Computed values

GeSi3 (P3m1), +1.2% biaxial strain in the (0001) plane by PET-OMAD-S (machine-learned potential) → E_strained − E_unstrained 3.460 meV atom⁻¹, half-trace of the in-plane stress tensor (compression negative) 2.213 GPa